First-principles data

We ran N12 on monoclinic VSnSe4 in No. 12 (using the VPtSe4 cell parameters) and found that its net magnetization is 0.09 μ_B/atom.

We ran DFT-LDA on RbCrSe2 in R-3m (spins up-up-down-down) and found that its net magnetization is 0.00 μ_B/atom.

When UPt2In in I4/mmm (+1% biaxial strain in the (001) plane) is calculated with LDA (VWN), the net magnetization is 0.00 μ_B/atom.

When tetragonal Co4Pd4Pt5 in No. 87 is calculated with SCAN+rVV10, the net magnetization is 0.82 μ_B/atom.